Calculations on orthorhombic CaZrO3 [Pnma] with HSE06 with spin-orbit coupling where it matters, over all directions yield a mean electron mass of 0.91 m_e.
Calculations on W$_2$N$_3$ [No. 8] with r2SCAN meta-GGA yield an elongation of the equilibrium shape of 1.03, a flatness of the equilibrium shape of 1.173, a share of the equilibrium shape on its main form of face of 22 %, a mean surface energy of the equilibrium shape of 2.48 J/m², a formation energy of a 5 nm particle of -0.349 eV per atom and a sphericity of the equilibrium shape of 0.95.
Calculations on Ca3MgPt8 [R3m] with r2SCAN meta-GGA yield a volume of 18.3 Å³/atom.
Calculations on a (110) slab of Pt$_2$Nb [No. 71] with RPBE yield an adsorption energy of H by RPBE of -0.30 eV, an adsorption energy of CH3 by RPBE of 0.81 eV and an adsorption energy of H less that of CH3 by RPBE of -1.11 eV.